Simulation summary

Formula & Space group & Functional & Result \\
\hline
LaMgGe2 & Pnma & r²SCAN & germanium 4p occupation number per atom 3.1; Ge 4p-band center vs. E$_F$ (occupied states) -3.16 eV \\
Ag$_9$GaAl$_2$ intermetallic & P4/mmm, No. 123 & r²SCAN & aluminum 3p occupation number per atom 2.6; Al 3p-band center vs. E$_F$ (occupied states) -3.53 eV \\
Na$_4$CaSi$_2$Se$_6$ & C2, No. 5 & r²SCAN & silicon 3p occupation number per atom 2.4; selenium 4p occupation number per atom 5.0; centre of gravity of the occupied Se 4p states with respect to the top of the valence band -1.58 eV \\
Na$_2$AcPuTe$_4$ (sodium actinium plutonium telluride) & P2/m, No. 10 & r2SCAN+rVV10 & actinium 6d occupation number per atom 1.9; actinium 5f occupation number per atom 0.4; centre of gravity of the occupied Ac 5f states with respect to the top of the valence band -2.55 eV; plutonium 6d occupation number per atom 2.1; plutonium 5f occupation number per atom 5.3; centre of gravity of the occupied Pu 5f states with respect to the top of the valence band -0.89 eV \\
Sn$_6$Te$_5$Se & C2/m, No. 12 & r2SCAN+rVV10 & tin 5s occupation number per atom 1.9; Sn 5s-band center vs. E$_F$ (occupied states) -6.73 eV; tin 5p occupation number per atom 1.9; tellurium 5s occupation number per atom 1.8; Te 5s-band center vs. E$_F$ (occupied states) -11.91 eV; tellurium 5p occupation number per atom 4.3 \\
Ti2Ru3As2 & R3m & r²SCAN & arsenic 4p occupation number per atom 3.6; centre of gravity of the occupied As 4p states with respect to the top of the valence band -4.98 eV \\
Sr2NiIr3Ga4 & P-4m2 & r²SCAN & nickel 3d occupation number per atom 8.9; Ni 3d-band center vs. E$_F$ (occupied states) -1.67 eV; iridium 5d occupation number per atom 8.3; Ir 5d-band center vs. E$_F$ (occupied states) -2.48 eV; gallium 4s occupation number per atom 1.3; Ga 4s-band center vs. E$_F$ (occupied states) -6.87 eV \\
SeI$_2$Cl$_6$ & C2/c, No. 15 & r2SCAN+rVV10 & selenium 4p occupation number per atom 3.0; iodine 5p occupation number per atom 4.7; centre of gravity of the occupied I 5p states with respect to the top of the valence band -1.73 eV; chlorine 3p occupation number per atom 5.2; centre of gravity of the occupied Cl 3p states with respect to the top of the valence band -2.99 eV \\
Y$_5$Ru$_4$Cu intermetallic & P4/mmm, No. 123 & r²SCAN & yttrium 4d occupation number per atom 2.1; Y 4d-band center vs. E$_F$ (occupied states) -1.91 eV; ruthenium 4d occupation number per atom 7.5; Ru 4d-band center vs. E$_F$ (occupied states) -1.56 eV; copper 3d occupation number per atom 9.7; Cu 3d-band center vs. E$_F$ (occupied states) -3.18 eV \\
TaNi$_6$Zn intermetallic & P$\bar{6}$m2, No. 187 & r²SCAN & tantalum 5d occupation number per atom 4.1; Ta 5d-band center vs. E$_F$ (occupied states) -3.40 eV; nickel 3d occupation number per atom 8.9; Ni 3d-band center vs. E$_F$ (occupied states) -1.93 eV; zinc 3d occupation number per atom 10; Zn 3d-band center vs. E$_F$ (occupied states) -7.20 eV \\
PbGa2NpCl8 & P2/m & r2SCAN+rVV10 & lead 6s occupation number per atom 2.0; centre of gravity of the occupied Pb 6s states with respect to the top of the valence band -6.87 eV; lead 6p occupation number per atom 1.2; gallium 4s occupation number per atom 1.9; centre of gravity of the occupied Ga 4s states with respect to the top of the valence band -2.53 eV; gallium 4p occupation number per atom 0.8 \\
AgBiF$_4$ (silver bismuth fluoride) & I4$_1$md, No. 109 & r²SCAN & silver 4d occupation number per atom 10; centre of gravity of the occupied Ag 4d states with respect to the top of the valence band -0.79 eV; bismuth 6s occupation number per atom 1.9; centre of gravity of the occupied Bi 6s states with respect to the top of the valence band -8.31 eV; bismuth 6p occupation number per atom 1.0; centre of gravity of the occupied Bi 6p states with respect to the top of the valence band -5.17 eV \\
C$_3$H$_6$N$_2$O$_4$ & P2$_1$/c, No. 14 & r2SCAN+rVV10 & nitrogen 2p occupation number per atom 2.8; centre of gravity of the occupied N 2p states with respect to the top of the valence band -6.05 eV \\
CrMnRuSi & F-43m & r²SCAN & chromium 3d occupation number per atom 5.2; Cr 3d-band center vs. E$_F$ (occupied states) -2.45 eV; manganese 3d occupation number per atom 5.6; Mn 3d-band center vs. E$_F$ (occupied states) -2.83 eV; ruthenium 4d occupation number per atom 7.5; Ru 4d-band center vs. E$_F$ (occupied states) -2.95 eV \\
Ti6RuSb2 & P-62m & r²SCAN & titanium 3d occupation number per atom 3.0; Ti 3d-band center vs. E$_F$ (occupied states) -1.52 eV; ruthenium 4d occupation number per atom 7.3; Ru 4d-band center vs. E$_F$ (occupied states) -2.88 eV; antimony 5s occupation number per atom 1.5; Sb 5s-band center vs. E$_F$ (occupied states) -10.47 eV \\
TaFeRhPt & Pmmm & r²SCAN & tantalum 5d occupation number per atom 3.9; Ta 5d-band center vs. E$_F$ (occupied states) -3.71 eV; iron 3d occupation number per atom 6.7; Fe 3d-band center vs. E$_F$ (occupied states) -2.91 eV; rhodium 4d occupation number per atom 8.3; Rh 4d-band center vs. E$_F$ (occupied states) -3.44 eV \\